1. RuSi [Pm-3m, #221], vacancy-mediated migration of Be, replacing silicon, with a silicon-site vacancy as its partner: r2SCAN Bader charge of Be in the lowest-energy configuration 1.57 e, magnetic moment of the beryllium atom in the minimum-energy configuration 0 μB, relaxation volume in the lowest-energy state -9.9 Å3, closest Be-Ru contact in the lowest-energy structure 2.51 Å, closest Be-Si contact in the lowest-energy structure 2.84 Å